Formula	Case	Method	Remark	ΔQ (+3/+2) [amu^½ Å]	Maximum atomic displacement between charge states +3 and +2 [Å]
GaN	vacant nitrogen site neighboring a vacant gallium site, total magnetization (μB): 1 for q = +3, 2 for q = +2	HISS	the spin is unsure; may be a broken-symmetry spin state	2.02	0.19